Simulation summary

With r²SCAN, we obtain for anti-ReO3-type Na3N an E_form of 0.20 eV atom⁻¹. With r2SCAN+U, we obtain for Mn2FeTiO6 (P1) a magnetic moment of 0.40 Bohr magnetons per atom. Calculations on CsBeAuS2 (Cmme) with HSEsol yield an E_form of -0.97 eV atom⁻¹. Calculations on CsCdSbTe3 (Cmcm) with r2SCAN+rVV10 yield a K0 of 22 GPa. With diffusion Monte Carlo on cohesion (with LDA's fixed nodes), we obtain for LiCaN (Pnma) a cohesive energy E_coh from diffusion quantum Monte Carlo of 3.50 eV atom⁻¹. With r2SCAN+U, we obtain for NiMn3Fe4O12 (R32) a volume of 10.0 Å³ per atom. With HSE06+D3, we obtain for CsWF6 (R-3) an E_form of -2.82 eV atom⁻¹. When CsWF6 (phase not stated) is measured, the formation enthalpy is -2253 kJ/mol (single crystal). Calculations on ZnTe (F-43m) with HSE06 yield a calculated electronic band gap of 2.32 eV. When it is measured, the band gap is 2.2 eV (approximate). Calculations on HfSi3C4 (R3m) with GGA-PBE yield a magnetic moment of 0.00 Bohr magnetons per atom. Calculations on HfTiMn4Rh6 (C2/m) with GGA-PBE yield a maximum local magnetic moment of 3.72 μ_B, a saturation magnetization of 1.18 T, an absolute DOS spin polarization at EF of 10 % and a min(E_non-FM) − EFM of 5 meV per magnetic atom. Calculations on YSc6Rh2 (C2/c) with GGA-PBE yield a magnetic moment of 0.05 Bohr magnetons per atom. Calculations on PbS (Cmcm) with GGA-PBE yield a magnetic moment of 0.00 Bohr magnetons per atom.